Simulation summary

## Ba3SrO4 in Cmmm
r²SCAN+rVV10 results
harmonic mean of the directional hole effective masses: 0.956 mₑ

## BaY3Ru(001) in Pmma, 19.9 Å thick film
HSE06 results
calculated bandgap: 0.00 eV

## V2MoB6 in P6/mmm, Mn substituting for V, 1 in 6
mBEEF results
remark: doubtful: it includes the strain energy of another functional's geometry
substitution energy: 1.46 eV

## Cd2HgZn5S8 in P1, neutral Zn vacancy defect (site 4 of 5), relative to the pure elements, supercell of 32 atoms
PET-MAD-S 1.6 (machine-learned potential) results
E_form: 4.40 eV